Cd$_{3}$PbTe$_{4}$ [R3m, no. 160] by revTPSS → calculated band gap 1.1 eV
Ga$_{5}$N$_{4}$As [R3m, no. 160] by PET-OMat-S (machine-learned potential) → shear modulus (Hill average) 63.20 GPa, Young's modulus (Hill average) 162.0 GPa, elastic constant C11 210.7 GPa, elastic constant C12 70.32 GPa, elastic constant C13 76.94 GPa, elastic constant C33 248.6 GPa